## SiC (P63mc), interstitial N at the Si core of the basal 30° Shockley partial, 4H polytype, Burgers vector 1/3⟨1-100⟩, line along ⟨11-20⟩, glide plane (0001), core structure: glide set, with its core atoms paired along the line, one defect per 12.3 Å of line
r2SCAN meta-GGA results
nearest-neighbor distance of N at the dislocation core, charge state +1: 1.45 Å
Löwdin charge on N at the dislocation core in charge state +1: -0.73 e
separation between the most favourable binding site and the centre of the dislocation core in charge state +1: 1.3 Å
excess Voronoi volume of its most stable site in the clean dislocation core, for charge state +1: 2.5 %